First-principles data

α-cristobalite SiO2(101) surface with 4.9 single silanol groups per nm², band of the Si-O stretch of OH bonded to Si (mixed with the motion of the slab's own bonds; one mode per cell) at the reacting site before the step O-HfCl3* + H2Se → O-HfCl2(SeH)* + HCl (earlier: HfCl4 binds at O-H and loses Cl as HCl), 1.6 nm² cell by DFT (PBEsol) (remark: such values missed their lab check in r2SCAN+rVV10) -> harmonic frequency 953 cm-1